compound & symmetry & theory & result \\
\hline
Sr$_2$OI$_2$ & #72 & DFT-r2SCAN & E$_{form}$ -2.4 eV per atom \\
Li$_5$Ni$_2$Si$_2$ (lithium nickel silicide) & #164 & DFT-r2SCAN & V/N 13 Å^3/atom \\